{"formula": "trigonal BiSBr", "sg": "No. 164", "xc": "rev-vdW-DF2", "net magnetic moment μ [μB per atom]": 0.0}
{"formula": "monoclinic Re3RuNi2O11F", "sg": "No. 8", "xc": "r2SCAN", "modulus of rigidity [GPa]": 93, "elastic modulus (E) [GPa]": 246}